- InZr2N in P2_1/m, N-site O (ON), 1 out of 8: r2SCAN a-axis lattice constant 3.256 Å, unit-cell parameter b 4.642 Å, cell length c 9.255 Å, average distance from the dopant site to its 6 nearest neighbors 2.315 Å, relative change in volume per atom -0.102 %
- Sr4Hf3TiO12 in P-1: r2SCAN a-axis lattice constant 5.713 Å, unit-cell parameter b 5.716 Å, cell length c 8.097 Å
- Mg2HgZn2Se5 in I-4m2, As substituting for Se (next to 4 Mg), 1 in 25: r2SCAN a-axis lattice constant 4.134 Å, cell length c 29.78 Å, average distance from the dopant site to its 4 nearest neighbors 2.563 Å, relative change in volume per atom 0.162 %
- FeCoScGe2 in I-4m2, Fe-site Zn (ZnFe), 1 out of 5: r2SCAN a-axis lattice constant 3.875 Å, cell length c 9.889 Å, average distance from the dopant site to its 4 nearest neighbors 2.413 Å, relative change in volume per atom 1.262 %
- W5V5Ti2 in P3m1, vanadium-site Mn (Mn_V) (next to 2 Ti, 3 V and 9 W), 1 out of 15: r2SCAN a-axis lattice constant 4.363 Å, cell length c 10.74 Å, average distance from the dopant site to its 14 nearest neighbors 2.837 Å, relative change in volume per atom -0.599 %
- ZrNb2Si2C5 in P3m1, Al substituting for Si (site 2 of 2), 1 in 8: r2SCAN a-axis lattice constant 3.310 Å, cell length c 13.87 Å, average distance from the dopant site to its 4 nearest neighbors 2.064 Å, relative change in volume per atom 0.779 %
- YSi2 in P6/mmm, Na substituting for Si, 2.78% Na: r2SCAN a-axis lattice constant 4.112 Å, cell length c 3.963 Å, average distance from the dopant site to its 3 nearest neighbors 2.586 Å, relative change in volume per atom 1.064 %
- C15 Pt2Yb, Pt-site Ir (IrPt), 1 out of 16: r2SCAN a-axis lattice constant 7.610 Å, average distance from the dopant site to its 6 nearest neighbors 2.656 Å, relative change in volume per atom -0.315 %
- AlLuY2O6 in R-3, Y-site Hf (HfY), 1 out of 8: HSE06 a-axis lattice constant 5.566 Å, cell length c 13.36 Å, average distance from the dopant site to its 6 nearest neighbors 2.171 Å, relative change in volume per atom -1.584 %
- Zn5Sr2Ge3 in Cmm2, Zn-site Li (LiZn) (next to 1 Ge and 4 Zn), 1 out of 15: r2SCAN a-axis lattice constant 6.038 Å, unit-cell parameter b 6.025 Å, cell length c 11.01 Å, average distance from the dopant site to its 5 nearest neighbors 2.603 Å, relative change in volume per atom 0.387 %
- Al5InN3As3 in Cm, As-site P (PAs) (site 2 of 3), 1 out of 9: r2SCAN a-axis lattice constant 13.29 Å, unit-cell parameter b 3.619 Å, cell length c 8.553 Å, average distance from the dopant site to its 4 nearest neighbors 2.340 Å, relative change in volume per atom -0.652 %
- thortveitite-type scandium digermanate in C2/m: HSE06 a-axis lattice constant 6.545 Å, unit-cell parameter b 8.719 Å, cell length c 4.923 Å, mass density 4.208 g/cm3, mean NN distance 1.803 Å, angle β between the conventional lattice vectors a and c 102.7 degrees